Simulation summary

the reaction MoCl5* + B* → MoCl4* + BCl* on Mo(110) precovered with 23.2 B per nm², 1.12 nm² cell by r2SCAN+rVV10//rev-vdW-DF2 (remark: the same calculation in rev-vdW-DF2 missed its lab check on clean surfaces' barriers; an adsorbed state may be short-lived; the barrier may be too low, as DFT didn't follow the whole path; DFT didn't follow the whole path) -> reverse activation barrier from the separately adsorbed products 3.21 eV